The neutral Se_As defect in trigonal As6BiK3Se12 (space group P-3) (pure-element reservoirs, 44-atom supercell) was studied in MACE-MPA-0 (machine-learned potential), where its formation energy equals 0.9 eV.

The neutral V_Ni defect (6-fold site) in hexagonal AuLaNi4 (space group P-6m2) (pure-element reservoirs, 36-atom supercell) was studied in PBEsol, where its formation energy equals 1.1 eV.

Within rMS-RPBEl, the neutral B_i defect in tetragonal BaCa2PtSr (space group P4/mmm) (pure-element reservoirs, 30-atom supercell) (remark: doubtful: it includes the strain energy of another functional's geometry) is found to have a formation energy of 1.5 eV.

Within r2SCAN, the neutral V_O defect (next to 3 Ir) in rhombohedral Ir3MoO8 (space group R-3) (pure-element reservoirs, 24-atom supercell) is found to have a formation energy of 3.9 eV.

Within HSE06, the neutral V_S defect (site 3 of 3) in orthorhombic Ga2GeNa2S6 (space group Fdd2) (pure-element reservoirs, 44-atom supercell) is found to have a formation energy of 1.7 eV.

The neutral V_Rh defect (site 1 of 2) in tetragonal GaHfRh6 (space group P4/mmm) (pure-element reservoirs, 32-atom supercell) was studied in PBEsol, where its formation energy equals 2.1 eV.

The neutral V_N defect (site 3 of 4) in monoclinic N8Si3Sn3 (space group C2) (pure-element reservoirs, 28-atom supercell) was studied in PBEsol, where its formation energy equals 3.0 eV.

Within rev-vdW-DF2, the neutral V_Sn defect in tetragonal Ag2AuSn (space group P4/mmm) (pure-element reservoirs, 32-atom supercell) (remark: doubtful: it includes the strain energy of another functional's geometry) is found to have a formation energy of 0.6 eV.

A neutral Pd vacancy (site 2 of 5) in MnPd12Au3 (space group P4/mmm) (32-atom cell, from the pure elements) was studied in PBEsol, where its formation energy equals 1.2 eV.

Within r2SCAN, a neutral Mg-on-Ni antisite in MgNi4As2 (space group P42/mnm) (28-atom cell, from the pure elements) is found to have a formation energy of 0.3 eV.

A neutral Se-on-S antisite (site 1 of 5) in Hg2Zn6S5Se3 (space group R3m) (48-atom cell, from the pure elements) was studied in r2SCAN, where its formation energy equals 0.1 eV.

The neutral Zn_Hg defect (site 1 of 2) in monoclinic Hg2MgTe5Zn2 (space group Cm) (pure-element reservoirs, 30-atom supercell) was studied in PET-MAD-S 1.6 (machine-learned potential), where its formation energy equals -0.8 eV.

The neutral Nb_Ta defect (next to 6 Mo, 2 Nb and 6 Ta) in orthorhombic Mo3NbTa4 (space group Pmmm) (pure-element reservoirs, 32-atom supercell) was studied in r2SCAN, where its formation energy equals 0.1 eV.

The neutral V_Rh defect (site 3 of 3) in tetragonal As3AuLa2Rh4 (space group P-4m2) (pure-element reservoirs, 30-atom supercell) was studied in r2SCAN+SOC (remark: doubtful: it includes the strain energy of another functional's geometry), where its formation energy equals -0.4 eV.

The neutral V_Pt defect (site 1 of 4) in tetragonal Ca2P3Pt7Sc (space group I-4m2) (pure-element reservoirs, 26-atom supercell) was studied in HSE06 (remark: doubtful: it includes the strain energy of another functional's geometry), where its formation energy equals 2.6 eV.

Within HSE06+D3(BJ), the neutral V_Se defect (site 1 of 3) in orthorhombic Ga4Se3Te (space group Pmn21) (pure-element reservoirs, 32-atom supercell) (remark: doubtful: it includes the strain energy of another functional's geometry) is found to have a formation energy of 3.7 eV.